Calculated properties

Task: estimate the PBE result for AlBNAs (R3m, No. 160) ((0001) biaxial strain, ε_∥ = -2.25%, ε_⊥ = 0).
Answer: min. optical phonon freq. at Γ (imag. as negative) 155.9 cm⁻¹

Q: What does MACE-MPA-0 (machine-learned potential) give for MnFePtPd9 (P3m1, No. 156)?
A: The min. optical phonon freq. at Γ (imag. as negative) is 68.73 cm⁻¹.

Q: What does r2SCAN give for Li2PdAu (Fm-3m, No. 225)?
A: The min. optical phonon freq. at Γ (imag. as negative) is 112.4 cm⁻¹.

Task: estimate the r²SCAN+rVV10 result for 3R-molybdenum(IV) telluride.
Answer: min. optical phonon freq. at Γ (imag. as negative) 120.3 cm⁻¹